Computed values

precursor complex in the gas-phase ligand metathesis of ScBr₃ with SiCl(CH₃)₃ giving ScBr₂Cl and SiBr(CH₃)₃, singlet / ωB97X-D3(BJ) / Sc-Br distance (bond that the reaction breaks) 2.44 Å / Sc-Br Mayer bond order (bond that the reaction breaks) 0.98 / Si-Cl distance (bond that the reaction breaks) 2.17 Å / Si-Cl Mayer bond order (bond that the reaction breaks) 0.78 / Sc-Cl distance (bond that the reaction forms) 2.53 Å / Sc-Cl Mayer bond order (bond that the reaction forms) 0.47
precursor complex in the gas-phase ligand metathesis of Sc(C₂H₅)Br₂ with Zn(C₂H₅)₂ giving Sc(C₂H₅)₂Br and Zn(C₂H₅)Br, singlet / ωB97X-D3(BJ) / Sc-Br distance (bond that the reaction breaks) 2.51 Å / Sc-Br Mayer bond order (bond that the reaction breaks) 0.90 / Zn-C distance (bond that the reaction breaks) 2.27 Å / Zn-C Mayer bond order (bond that the reaction breaks) 0.38 / Sc-C distance (bond that the reaction forms) 2.20 Å / Sc-C Mayer bond order (bond that the reaction forms) 0.73
the gas-phase protolysis Sc(OH)2Br + H2O → Sc(OH)3 + HBr / ωB97X-D3(BJ) / Sc-Br distance (reacting bond in the first reactant) 2.48 Å / Sc-Br Mayer bond order (reacting bond in the first reactant) 0.93 / Hirshfeld charge on the Sc in the first reactant 0.78 e / H-O distance (reacting bond in the second reactant) 0.96 Å / H-O Mayer bond order (reacting bond in the second reactant) 1.00